[PET-OMat-S (machine-learned potential)] Hf1 Mg3 N6 Ti2 in C2/m, no. 12, carbon-on-nitrogen substitution (site 2 of 2), 1 in every 18 substituted: substitution energy = 3.49 eV
[r²SCAN] Cu3Au-type PtCu3, bismuth-on-copper substitution, 1 in every 24 substituted: substitution energy = 0.88 eV